* clean amorphous InGaZnO4, C atom (in C5HF6O2; bonded to O and 2 C; one of 2 alike) of reacted hexafluoroacetylacetone (enol) (split into C5HF6O2 (on In and Zn) and H (on O)), coverage 0.86 per nm²: PBEsol ΔSCF on r2SCAN+rVV10 geometries (remark: its lab check passed, but had no case like this; one small patch, and a learned potential made the glass; other products may be lower; less sure, as electrons probably drifted into a level that the hole pulls down) core-level C 1s binding energy (from the vacuum level of the adsorbate-free surface, calibrated to one measured line) 293.18 eV
* hydroxylated (0001) surface of α-quartz SiO2 (geminal silanols, 9.7 OH/nm²), ordered monolayer of the silanetriol C8H20O3Si (O-H* + R-Si(OH)3 → O-Si(OH)2R* + H2O, R = octyl), 4.87 molecules per nm², 1 per cell: rev-vdW-DF2 (remark: not checked against measurements; the silanes aren't cross-linked) reaction energy per molecule (from the uncoated surface and the gas, negative if favourable) -0.97 eV, reaction energy per area (from the uncoated surface and the gas, negative if favourable) -4.7 eV/nm²